Calculated properties

## wz-ZnO with a cation-site Be concentration of 25%, (0001)-oriented film at -2% biaxial strain, single Zn$_{36}$Be$_{12}$O$_{48}$ special quasirandom structure, lowest unconstrained polarization-switching path found for 48 formula units
HSE06 on r2SCAN+rVV10 geometries results
remark: not checked against measurements
energy barrier for polarization reversal: 40.1 meV per formula unit

## wurtzite ZnO co-doped with Na (25% of cation sites) and Al (25% of cation sites), zero stress, one Zn$_{24}$Na$_{12}$Al$_{12}$O$_{48}$ SQS supercell, best unconstrained minimum-energy path found for switching 48 f.u.
r²SCAN results
remark: not checked against measurements
energy barrier for polarization reversal: 20.0 meV per formula unit

## Sc,V-codoped polar orthorhombic HfO$_2$ (Pca2₁) with 6.25% Sc and 6.25% V on the cation sites, stress-free, single Hf$_{28}$Sc$_2$V$_2$O$_{64}$ special quasirandom structure, collective polarization reversal through the nonpolar tetragonal intermediate
LDA results
remark: not checked against measurements; the tetragonal structure is distorted
energy barrier for polarization reversal: 44.1 meV per formula unit
E$_{reversed}$ − E$_{initial}$ (dopants fixed in place): 5.2 meV per formula unit
spontaneous polarization P$_s$ (half the switched charge along c): 52.8 μC cm⁻²

## wurtzite AlN co-doped with Zn (4.17% of cation sites) and Sn (4.17% of cation sites), zero stress, single Al$_{44}$Zn$_2$Sn$_2$N$_{48}$ SQS, homogeneous polarization switching via the nonpolar h-BN-like phase
LDA results
remark: not checked against measurements
energy barrier for polarization reversal: 218.4 meV per formula unit
E$_{reversed}$ − E$_{initial}$ (dopants fixed in place): 3.4 meV per formula unit
spontaneous polarization P$_s$ (half the switched charge along c): 134.9 μC cm⁻²

## polar orthorhombic (Pca21) ZrO2 with Ta on 6.25% of the cation sites and N on 3.12% of the anion sites, stress-free, one quasi-random Zr30Ta2O62N2 cell, uniform polarization reversal through the tetragonal structure
LDA results
remark: not checked against measurements
energy barrier for polarization reversal: 40.2 meV per formula unit
E$_{reversed}$ − E$_{initial}$ (dopants fixed in place): 0.3 meV per formula unit
spontaneous polarization P$_s$ (half the switched charge along c): 56.2 μC cm⁻²

## HfO$_2$ (Pca2₁) doped with Ce at 12.5% of the cation sublattice, (111) epitaxial film, biaxial strain of +2%, alloy modelled by one Hf$_{28}$Ce$_4$O$_{64}$ SQS, spatially uniform switching where the spacer layers turn polar and the polar layers turn into spacers
GGA-PBEsol results
remark: not checked against measurements; another path to the same state is lower
energy barrier for polarization reversal: 54.9 meV per formula unit

## Al,W-codoped polar orthorhombic ZrO$_2$ (Pca2₁) with 6.25% Al and 3.12% W on the cation sites, zero stress, single Zr$_{29}$Al$_2$WO$_{64}$ SQS, homogeneous polarization switching via Pbcm, O ions crossing the cation planes
r²SCAN results
remark: not checked against measurements
energy barrier for polarization reversal: 151.5 meV per formula unit
E$_{reversed}$ − E$_{initial}$ (dopants fixed in place): 5.4 meV per formula unit
spontaneous polarization P$_s$ (half the switched charge along c): 85.0 μC cm⁻²

## Zn,W-codoped polar orthorhombic Hf$_{0.5}$Zr$_{0.5}$O$_2$ (Pca2₁) with 3.12% Zn and 3.12% W on the cation sites, stress-free, single Hf$_{15}$Zr$_{15}$ZnWO$_{64}$ special quasirandom structure, collective polarization reversal through the nonpolar tetragonal intermediate
r2SCAN+rVV10 results
remark: not checked against measurements; the tetragonal structure is no minimum here, so the path may pass by others
energy barrier for polarization reversal: 53.2 meV per formula unit
E$_{reversed}$ − E$_{initial}$ (dopants fixed in place): -0.1 meV per formula unit
spontaneous polarization P$_s$ (half the switched charge along c): 53.1 μC cm⁻²

## Ba,W-codoped polar orthorhombic HfO$_2$ (Pca2₁) with 3.12% Ba and 3.12% W on the cation sites, stress-free, single Hf$_{30}$BaWO$_{64}$ special quasirandom structure, collective polarization reversal through the nonpolar tetragonal intermediate
GGA-PBEsol results
remark: not checked against measurements; the tetragonal structure is distorted
energy barrier for polarization reversal: 56.8 meV per formula unit
E$_{reversed}$ − E$_{initial}$ (dopants fixed in place): -10.4 meV per formula unit
spontaneous polarization P$_s$ (half the switched charge along c): 52.7 μC cm⁻²

## HfO$_2$ (Pca2₁) doped with Sn at 6.25% of the cation sublattice, (111) epitaxial film, biaxial strain of 0%, alloy modelled by one Hf$_{30}$Sn$_2$O$_{64}$ SQS, spatially uniform switching where the spacer layers turn polar and the polar layers turn into spacers
r2SCAN+rVV10 results
remark: not checked against measurements
energy barrier for polarization reversal: 75.0 meV per formula unit
E$_{reversed}$ − E$_{initial}$ (dopants fixed in place): 0.0 meV per formula unit
spontaneous polarization P$_s$ (half the switched charge along c): 52.6 μC cm⁻²
OOP spontaneous polarization: 30.6 μC cm⁻²

## wurtzite AlN co-doped with Be (12.5% of cation sites) and Sn (12.5% of cation sites), zero stress, single Al$_{36}$Be$_6$Sn$_6$N$_{48}$ SQS, homogeneous polarization switching via the nonpolar h-BN-like phase
GGA-PBEsol results
remark: not checked against measurements
energy barrier for polarization reversal: 247.2 meV per formula unit
E$_{reversed}$ − E$_{initial}$ (dopants fixed in place): -2.3 meV per formula unit
spontaneous polarization P$_s$ (half the switched charge along c): 132.6 μC cm⁻²

## wurtzite AlN co-doped with Be (4.17% of cation sites) and Zr (4.17% of cation sites), zero stress, single Al$_{44}$Be$_2$Zr$_2$N$_{48}$ SQS, homogeneous polarization switching via the nonpolar h-BN-like phase
LDA results
remark: not checked against measurements
energy barrier for polarization reversal: 168.4 meV per formula unit
E$_{reversed}$ − E$_{initial}$ (dopants fixed in place): -0.8 meV per formula unit
spontaneous polarization P$_s$ (half the switched charge along c): 133.0 μC cm⁻²

## wurtzite-structure ZnO with 2.08% cation-site occupancy by germanium and 2.08% charge-compensating metal-site vacancies, zero stress, single Zn$_{46}$GeO$_{48}$ SQS, homogeneous polarization switching via the nonpolar h-BN-like phase
r2SCAN+rVV10 results
remark: not checked against measurements
energy barrier for polarization reversal: 92.2 meV per formula unit
E$_{reversed}$ − E$_{initial}$ (dopants fixed in place): 0.0 meV per formula unit
spontaneous polarization P$_s$ (half the switched charge along c): 85.1 μC cm⁻²

## polar Pca2₁ HfO$_2$ containing Lu on 6.25% of cation sites together with compensating O-site vacancies on 1.56% of O sites, Hf$_{30}$Lu$_2$O$_{63}$ SQS (one configuration), (111) film strained biaxially by 0%, collective polarization reversal, anions crossing the cation planes, Pbcm-mediated
GGA-PBEsol results
remark: not checked against measurements
energy barrier for polarization reversal: 169.7 meV per formula unit
E$_{reversed}$ − E$_{initial}$ (dopants fixed in place): 2.4 meV per formula unit
spontaneous polarization P$_s$ (half the switched charge along c): 67.0 μC cm⁻²

## ZrO$_2$ (Pca2₁) doped with Ce at 12.5% of the cation sublattice, biaxially strained (-2%) (001) film, single Zr$_{28}$Ce$_4$O$_{64}$ SQS, coherent polarization reversal through the tetragonal structure
LDA results
remark: not checked against measurements
energy barrier for polarization reversal: 16.1 meV per formula unit
E$_{reversed}$ − E$_{initial}$ (dopants fixed in place): 5.2 meV per formula unit
spontaneous polarization P$_s$ (half the switched charge along c): 52.7 μC cm⁻²

## Mg,W-codoped polar orthorhombic HfO$_2$ (Pca2₁) with 6.25% Mg and 6.25% W on the cation sites, zero stress, single Hf$_{28}$Mg$_2$W$_2$O$_{64}$ SQS, homogeneous polarization switching via Pbcm, O ions crossing the cation planes
GGA-PBEsol results
remark: not checked against measurements
energy barrier for polarization reversal: 151.7 meV per formula unit
E$_{reversed}$ − E$_{initial}$ (dopants fixed in place): 2.0 meV per formula unit
spontaneous polarization P$_s$ (half the switched charge along c): 69.2 μC cm⁻²

## polar Pca2₁ Hf$_{0.5}$Zr$_{0.5}$O$_2$ containing Be on 3.12% of cation sites together with compensating O-site vacancies on 1.56% of O sites, (001)-oriented film at -2% biaxial strain, single Zr$_{16}$Hf$_{15}$BeO$_{63}$ special quasirandom structure, lowest unconstrained polarization-switching path found for 32 formula units
LDA results
remark: not checked against measurements
energy barrier for polarization reversal: 20.6 meV per formula unit

## polar Pca2₁ HfO$_2$ containing Y on 12.5% of cation sites together with compensating O-site vacancies on 3.12% of O sites, (111)-oriented film at 0% biaxial strain, single Hf$_{28}$Y$_4$O$_{62}$ special quasirandom structure, lowest unconstrained polarization-switching path found for 32 formula units
r2SCAN+rVV10 results
remark: not checked against measurements
energy barrier for polarization reversal: 36.6 meV per formula unit

## polar Pca2₁ HfO$_2$ containing Sc on 6.25% of cation sites together with compensating O-site vacancies on 1.56% of O sites, Hf$_{30}$Sc$_2$O$_{63}$ SQS (one configuration), (111) film strained biaxially by +1%, collective polarization reversal, anions crossing the cation planes, Pbcm-mediated
r²SCAN results
remark: not checked against measurements
energy barrier for polarization reversal: 182.6 meV per formula unit
E$_{reversed}$ − E$_{initial}$ (dopants fixed in place): -1.0 meV per formula unit
spontaneous polarization P$_s$ (half the switched charge along c): 69.8 μC cm⁻²

## Sr,Ta-codoped polar orthorhombic ZrO$_2$ (Pca2₁) with 3.12% Sr and 6.25% Ta on the cation sites, zero stress, one Zr$_{29}$Ta$_2$SrO$_{64}$ SQS supercell, best unconstrained minimum-energy path found for switching 32 f.u.
r²SCAN results
remark: not checked against measurements
energy barrier for polarization reversal: 30.1 meV per formula unit

## polar orthorhombic (Pca21) ZrO2 with La on 6.25% of the cation sites and compensating vacancies on 1.56% of the O sites, (111) film at -1% biaxial strain, one quasi-random Zr30La2O63 cell, uniform polarization reversal through the tetragonal structure
r2SCAN+rVV10 results
remark: not checked against measurements
energy barrier for polarization reversal: 49.3 meV per formula unit
E$_{reversed}$ − E$_{initial}$ (dopants fixed in place): 43.6 meV per formula unit
spontaneous polarization P$_s$ (half the switched charge along c): 46.0 μC cm⁻²
OOP spontaneous polarization: 27.1 μC cm⁻²

## wurtzite Al0.67Sc0.33N with Ca on 8.33% of the cation sites and Hf on 8.33% of the cation sites, stress-free, one quasi-random Al24Sc16Hf4Ca4N48 cell, uniform polarization reversal through the layered hexagonal structure
r2SCAN+rVV10 results
remark: not checked against measurements
energy barrier for polarization reversal: 52.7 meV per formula unit
E$_{reversed}$ − E$_{initial}$ (dopants fixed in place): 10.4 meV per formula unit
spontaneous polarization P$_s$ (half the switched charge along c): 89.5 μC cm⁻²

## wurtzite GaN with Mg on 18.8% of the cation sites and compensating vacancies on 6.25% of the N sites, stress-free, one quasi-random Ga39Mg9N45 cell, uniform polarization reversal through the layered hexagonal structure
r2SCAN+rVV10 results
remark: not checked against measurements; a structure wasn't relaxed in its final electronic state; a structure has almost no gap, so the k-mesh may be too coarse
energy barrier for polarization reversal: 317.6 meV per formula unit
E$_{reversed}$ − E$_{initial}$ (dopants fixed in place): 4.7 meV per formula unit

## Gd/F co-substituted polar orthorhombic Hf$_{0.5}$Zr$_{0.5}$O$_2$, Gd at 12.5% of the cation sublattice and F at 6.25% of the anion sublattice, zero stress, single Hf$_{14}$Zr$_{14}$Gd$_4$O$_{60}$F$_4$ SQS, homogeneous polarization switching via Pbcm, O ions crossing the cation planes
HSE06 on r2SCAN+rVV10 geometries results
remark: not checked against measurements
energy barrier for polarization reversal: 164.4 meV per formula unit